First-principles data

Crystal & Case & Functional & Remark & Result \\
\hline
methylated amorphous SiO2 (a model of SiOCH), with 2.8 Si-CH3 and 1.4 OH per nm² & reaction OH* + Si(OH)(OtBu)3 → C12H27O4Si* + H2O (Si(OH)(OtBu)3 = tris(tert-butoxy)(hydroxy)silane), 1.45 nm² cell & rev-vdW-DF2//r2SCAN+rVV10 & not checked against measurements; one patch of a glass that a learned potential made; the slab may have a lower form & energy of the adsorbed products relative to the separated reactants -0.76 eV; reaction energy between isolated reactants and isolated products -0.49 eV; E(separated products) − E(separated reactants), with the surface annealed -0.62 eV; desorption energy E_des of the gas-phase product 0.27 eV \\
the reaction SiO* → O* + Si* on Ru(10-11) & - & RPBE//rev-vdW-DF2 & not checked against measurements & energy of reaction with all species adsorbed separately -0.59 eV \\
the reaction Al(CH3)F* → AlF* + CH3* on Al/Ir-terminated IrAl(110) & - & r2SCAN+rVV10//rev-vdW-DF2 & this method puts whole depositions too far uphill & energy of reaction with all species adsorbed separately 0.03 eV \\
bond scission of adsorbed RuH(PF3)2 that gives RuH(PF3)* and PF3* on the Al-terminated (100) surface of RuAl & - & rev-vdW-DF2 & this method puts whole depositions too far uphill; an adsorbate has partly split & energy of reaction with all species adsorbed separately 0.36 eV \\
clean Mo(110) surface & reaction HfCp(OMe)3 → Hf(C5H5)(OMe)2* + OMe* (HfCp(OMe)3 = (cyclopentadienyl)trimethoxohafnium), supercell area of 1.12 nm² & rev-vdW-DF2//r2SCAN+rVV10 & not checked against measurements & energy of the adsorbed products relative to the separated reactants, with surface annealing -3.09 eV \\
reaction cyclo[CH(SiI3)CHCHCHCH]* → cyclo[CH(SiI2)CHCHCHCH]* + I* on Si-terminated C49-TiSi2(021) (axes a < c < b) & - & rev-vdW-DF2 & not checked against measurements & energy of reaction with all species adsorbed separately -1.12 eV \\
SiHCl(a) → SiCl(a) + H(a) on the Rh(211) facet & - & optB88-vdW//rev-vdW-DF2 & not checked against measurements & energy of reaction with all species adsorbed separately -1.24 eV \\
the reaction CHOH* → COH* + H* on Si-terminated PtSi(011) (axes b < a < c) & - & r2SCAN+rVV10//rev-vdW-DF2 & not checked against measurements; the surface itself rearranges & energy of reaction with all species adsorbed separately 0.26 eV \\